Computed values

With DFT (LDA), we obtain for tetragonal strontium zirconate a theoretical band gap of 3.7 eV.
Calculations on a Sb dopant on a Nb site in rhombohedral TaNbCN in R3m, rhombohedral (1 in 7) with DFT-PBE yield a lattice constant a of 3.173 Å, a lattice constant c of 15.65 Å, a mean distance from the doped site to its 6 nearest neighbours of 2.313 Å and a change in volume per atom of 2.199 %.